DFT results

At the HSE06 level, Au2InGaO4 (space group Pnnm) shows a calculated band gap of 1.07 eV.

At the HSEsol level, B4P3Sb (space group Amm2) (+1.5% uniaxial strain along [001], other dimensions held) shows a calculated band gap of 0.92 eV.

According to GGA-PBEsol, Mg$_2$CdZnS$_4$ (space group Cm, No. 8) has a mean electronic relative permittivity of 5.049 and a long-wavelength refractive index (mean over directions) of 2.247.

According to GGA-PBEsol, Ge$_2$Si (space group Imma, No. 74) (remark: doubtful: it relaxed to a cell whose proportions differ from the given one's by over 8%) has a volume of 21.8 Å³/atom.

At the HSE06 level, TaTiWMo (space group F$\bar{4}$3m, No. 216) (remark: doubtful: it includes the strain energy of another functional's geometry) shows a formation energy of -0.01 eV/atom.

According to GGA-PBEsol, HfPdAl$_2$ (space group P4/mmm, No. 123) has a phonon-limited resistivity at 300 K of 13.3 μΩ cm.

At the PBEsol+SOC level, CaNiZnAl2 (space group I4mm) (on the lattice of SrNiZnAl2) shows a density of states within about 0.2 eV of the Fermi level of 0.586 states/eV per atom.

At the SCAN+rVV10 level, SbInF$_6$ (space group R$\bar{3}$, No. 148) (remark: doubtful) shows a hole mass (harmonic mean over directions) of 1.791 m_e.

According to LDA, Na$_2$Pd$_3$O$_4$ (space group Immm, No. 71) has a calculated smallest direct gap of 0.275 eV.

At the HSE06 level, Ti$_6$Nb$_2$VZn$_3$ (space group Cmmm, No. 65) (+2.4% biaxial strain in the (001) plane) shows a density of states within about 0.4 eV of the Fermi level of 0.992 states/eV per atom, an energy relative to the unstrained cell of 7.239 meV/atom and a mean in-plane stress, positive in tension of 2.813 GPa.

At the HSE06 level, Cs$_2$AuI (space group P4/mmm, No. 123) shows a lowest optical phonon at the zone centre (negative if imaginary) of 30.79 cm⁻¹.

At the PET-MAD-S 1.6 (machine-learned potential) level, Sc3As2S (space group Immm) (-2% biaxial strain in the (100) plane) (remark: without LO-TO splitting) shows a highest zone-center phonon frequency of 296 cm-1.